DFT results

formula & space group & functional & remark & highest phonon wavenumber at q = 0 (without LO–TO splitting) [cm^-1] \\
\hline
LuNi$_4$Ga$_2$Al & R$\bar{3}$m, No. 166 & PBEsol & without LO-TO splitting & 405 \\
iron antimonate (FeSbO$_4$) & I4$_1$md, No. 109 & PET-OMat-S (machine-learned potential) & without LO-TO splitting & 728 \\